| Formula | Case | Theory | Remark | Result |
|---|---|---|---|---|
| gas-phase reaction S(NEtMe)2 → S(NHMe)(NEtMe) + C2H4 | - | PBE0-D3(BJ) | - | imaginary frequency of the transition state (absolute value) 948 cm^-1; breaking C-H bond length in the transition state 1.747 Å; breaking N-C bond length in the transition state 1.567 Å; transition-state N-H bond length (bond being formed) 1.135 Å |
| amorphous Al2O3 with 7.2 OH per nm² | C atom (in a molecule with no bond to the surface; bonded to 2 O and C) of intact adsorbed CF3COOH, coverage 0.90 per nm² | PBEsol ΔSCF on r2SCAN+rVV10 geometries | its lab check passed, but had no case like this; one small patch, and a learned potential made the glass; the surface is metastable, as it has a lower form; at best metastable, as a reacted form is lower; less sure, as electrons probably drifted into a level that the hole pulls down | C 1s BE (vs. E_vac of the adsorbate-free surface, one-point calibration to experiment) 294.41 eV |
| low-density SiO2 glass | one CH4 molecule, most stable location in one simulation box, center-to-nearest-atom distance in undisturbed glass: 3.45 Å, shortest contact: H···O 2.93 Å | r2SCAN on r2SCAN+rVV10 geometries | not checked against measurements; the glass is a bond-switching model | binding energy of the dissolved species in the host (free gas as zero, negative if bound) -0.13 eV |
| amorphous InGaZnO4 | O vacancy (charge +1; the missing O was bonded to 2 In, 1 Ga and 1 Zn; nearest metals In at 2.0 Å, Zn at 2.2 Å, Ga at 2.3 Å, In at 2.8 Å and Zn at 3.2 Å) | HSE06 on r2SCAN geometries | not checked against measurements; a learned potential made the glass; it may ionize in a larger cell; this form is never the stable one in HSE06 | square root of the second central moment of the full EPR spectrum due to In, Ga and H hyperfine interactions 343.5 mT; standard deviation of the full EPR spectrum due to In, Ga and H hyperfine splittings excluding the largest-contributing nucleus 11.3 mT; spin participation ratio (as a fraction of a cell of about 170 atoms) 0.041 |